DFT results

yttrium carbide (Y9C) in R-3m
functional: r²SCAN
mass per unit volume: 4.39 g cm⁻³
energy relative to competing phases: 16 meV atom⁻¹
cohesion energy: 4.58 eV/atom
total DOS at the Fermi energy: 0.44 per eV per atom

SnMo2Se5 in P21/m
functional: r2SCAN+rVV10
mass per unit volume: 5.97 g cm⁻³
energy relative to competing phases: 177 meV atom⁻¹
cohesion energy: 4.13 eV/atom
total DOS at the Fermi energy: 0.23 per eV per atom

titanium manganese carbide (Ti15MnC10) in R3m
functional: r²SCAN
mass per unit volume: 4.65 g cm⁻³
energy relative to competing phases: 67 meV atom⁻¹
cohesion energy: 6.56 eV/atom
total DOS at the Fermi energy: 0.39 per eV per atom

barium strontium arsenide (BaSr5As3) in P-1
functional: r²SCAN
mass per unit volume: 4.09 g cm⁻³
energy relative to competing phases: 12 meV atom⁻¹
cohesion energy: 3.31 eV/atom

strontium tantalum copper arsenide (SrTaCu2As3) in P222_1
functional: r²SCAN
mass per unit volume: 6.90 g cm⁻³
energy relative to competing phases: 76 meV atom⁻¹
cohesion energy: 4.29 eV/atom
total DOS at the Fermi energy: 0.08 per eV per atom

titanium germanide (Ti7Ge) in C2/m
functional: r²SCAN
mass per unit volume: 4.99 g cm⁻³
energy relative to competing phases: 73 meV atom⁻¹
cohesion energy: 4.76 eV/atom
total DOS at the Fermi energy: 0.75 per eV per atom

intermetallic HfCrSn2 in Cmcm
functional: r²SCAN
mass per unit volume: 9.06 g cm⁻³
energy relative to competing phases: 220 meV atom⁻¹
cohesion energy: 4.07 eV/atom
total DOS at the Fermi energy: 0.36 per eV per atom

intermetallic Ni6Zn5Al in P2/m
functional: r²SCAN
mass per unit volume: 8.43 g cm⁻³
energy relative to competing phases: 0 meV atom⁻¹
cohesion energy: 3.56 eV/atom
total DOS at the Fermi energy: 0.29 per eV per atom

intermetallic ZrCo2Rh5 in P4/mmm
functional: r²SCAN
mass per unit volume: 10.75 g cm⁻³
cohesion energy: 5.61 eV/atom
total DOS at the Fermi energy: 0.803 per eV per atom

lanthanum gadolinium oxide (La6Gd2O11) in P6_3/mmc
functional: r²SCAN
mass per unit volume: 6.64 g cm⁻³
energy relative to competing phases: 37 meV atom⁻¹
cohesion energy: 6.84 eV/atom

VPdGe in Pnma
functional: GGA-PBEsol
mass per unit volume: 8.79 g cm⁻³
energy relative to competing phases: 134 meV atom⁻¹
total DOS at the Fermi energy: 0.35 per eV per atom

strontium yttrium selenide (Sr2Y2Se5) in C2/m, no spin
functional: r²SCAN
mass per unit volume: 4.50 g cm⁻³
cohesion energy: 4.99 eV/atom

platinum selenide (Pt2Se) in P2_1/m
functional: r2SCAN+rVV10
mass per unit volume: 14.17 g cm⁻³
energy relative to competing phases: 90 meV atom⁻¹
total DOS at the Fermi energy: 0.82 per eV per atom

Cu8Bi in C2/m
functional: r²SCAN
mass per unit volume: 9.50 g cm⁻³
energy relative to competing phases: 24 meV atom⁻¹
cohesion energy: 3.69 eV/atom
total DOS at the Fermi energy: 0.32 per eV per atom

magnesium scandium selenide (Mg2Sc2Se5) in P-3m1
functional: r2SCAN+rVV10
mass per unit volume: 3.83 g cm⁻³
cohesion energy: 4.37 eV/atom

Au4PCl in R-3m
functional: r2SCAN+rVV10
mass per unit volume: 9.72 g cm⁻³
energy relative to competing phases: 281 meV atom⁻¹
cohesion energy: 3.29 eV/atom

AgBr in P-421m
functional: r2SCAN+rVV10
mass per unit volume: 6.44 g cm⁻³
energy relative to competing phases: 27 meV atom⁻¹
cohesion energy: 2.73 eV/atom
experimental value: AgBr (Fm-3m): cohesive energy = 496.8 kJ/mol, or 2.5745 eV per atom (enthalpy of atomisation at 298.15 K); AgBr (NaCl structure, Fm-3m): density = 6.5 g/cm³

Na4Li7Cu3SiTe9 in C222_1
functional: r²SCAN
mass per unit volume: 4.30 g cm⁻³
energy relative to competing phases: 66 meV atom⁻¹
cohesion energy: 2.97 eV/atom

Lu4Zr2MnCo9Si2 in P-3m1
functional: r²SCAN
mass per unit volume: 9.67 g cm⁻³
energy relative to competing phases: 62 meV atom⁻¹
cohesion energy: 5.00 eV/atom
total DOS at the Fermi energy: 0.52 per eV per atom

CsBiSe2 in C2/c
functional: r2SCAN+rVV10
mass per unit volume: 5.12 g cm⁻³
energy relative to competing phases: 81 meV atom⁻¹
cohesion energy: 3.03 eV/atom

nickel cobalt aluminum oxide (NiCoAlO4) in I-42d
functional: r²SCAN
mass per unit volume: 5.35 g cm⁻³
energy relative to competing phases: 41 meV atom⁻¹
cohesion energy: 5.44 eV/atom

bismuth gallium oxide (BiGaO3) in Pmc2_1
functional: r²SCAN
mass per unit volume: 8.37 g cm⁻³
cohesion energy: 4.40 eV/atom

chromium tungsten oxide (CrWO4) in I4_1md
functional: r2SCAN+U
mass per unit volume: 7.76 g cm⁻³
energy relative to competing phases: 10 meV atom⁻¹

platinum aluminum oxide (Pt3AlO2) in P-3m1
functional: r²SCAN
mass per unit volume: 14.71 g cm⁻³
energy relative to competing phases: 23 meV atom⁻¹
cohesion energy: 5.83 eV/atom
total DOS at the Fermi energy: 0.58 per eV per atom